{"compound": "HfB2", "space_group": "P6/mmm", "system": "C trapped at a vacancy of Hf, C next to 3 B, host B displaced off the lattice sites, including the vacancy's formation, C taken from CH4 with release of H2, removed Hf referred to the pure element", "method": "PBEsol on rescaled r2SCAN geometries", "remark": "not checked against measurements", "solution energy (without zero-point energy) [eV]": 9.90, "solution energy (with zero-point energy from r2SCAN) [eV]": 9.36}